Simulation summary

Calculations on the (100) surface of NdCoSi (space group I41md) with r2SCAN yield a surface energy of 1.43 J/m^2.